K2MgAu9 (Pmm2), (001) surface / RPBE (remark: on the KAu side of (001), next to Au and K) / dissociation barrier of adsorbed O2 (RPBE) 0.32 eV / DFT-RPBE transition state energy for dissociative chemisorption of O2 -0.50 eV / RPBE energy of O2 fragments coadsorbed on neighboring sites -1.75 eV
orthorhombic platinum monogermanide, (011) surface / RPBE (remark: on (011), next to Ge) / dissociation barrier of adsorbed O2 (RPBE) 0.30 eV / DFT-RPBE transition state energy for dissociative chemisorption of O2 -0.26 eV / RPBE energy of O2 fragments coadsorbed on neighboring sites -1.51 eV
Cu3As (I-43d), (110) surface / RPBE (remark: on (110), next to As and Cu) / dissociation barrier of adsorbed O2 (RPBE) 0.54 eV / DFT-RPBE transition state energy for dissociative chemisorption of O2 -0.20 eV / RPBE energy of O2 fragments coadsorbed on neighboring sites -2.10 eV